Crystal	Space group	System	Method	Remark	Result
baddeleyite (ZrO₂)	-	oxygen vacancy, charge -1, spin 1/2, on the O site with 4 Zr at a mean 2.21 Å, about C1 symmetry, nucleus: Zr with 6 O at 2.07 to 2.26 Å, 3.43 Å from the atom with the most spin	DD-PBE0 on HSE06 geometries	not checked against measurements	⁹¹Zr nuclear quadrupole coupling constant (NQCC) -33.7 MHz
ordered Hf₀.₅Zr₀.₅O₂	Pc, monoclinic	oxygen vacancy, polar orthorhombic phase, Hf and Zr in alternate (001) planes, charge -1, spin 1/2, on the O site with 2 Hf and 2 Zr at a mean 2.19 Å, about C1 symmetry, nucleus: Zr with 6 O at 2.10 to 2.42 Å, with the most spin	HSE	not checked against measurements; the sign means little, as η is near 1	⁹¹Zr nuclear quadrupole coupling constant (NQCC) -17.0 MHz; quadrupolar asymmetry parameter η_Q 0.91